Simulation summary

When rhombohedral BiGeTe$_3$ (No. 148) (temperature: 900, bands: hse06) is calculated with Boltzmann transport with scattering in proportion to the density of states (r2SCAN's bands fitted to HSE06's, with spin-orbit coupling), the Seebeck coefficient without doping at 900 K, with scattering in proportion to the density of states is -116 μV/K.
When orthorhombic ordered SnTe$_{0.5}$S$_{0.5}$ (No. 31) (temperature: 900, bands: hse06) is calculated with Boltzmann transport with scattering in proportion to the density of states (r2SCAN's bands fitted to HSE06's, with spin-orbit coupling), the Seebeck coefficient without doping at 900 K, with scattering in proportion to the density of states is 248 μV/K.
When Sr7Sn2Bi2 (R-3m) (temperature: 900, bands: hse06) is calculated with Boltzmann transport with scattering in proportion to the density of states (r2SCAN's bands fitted to HSE06's, with spin-orbit coupling), the Seebeck coefficient without doping at 900 K, with scattering in proportion to the density of states is -563 μV/K.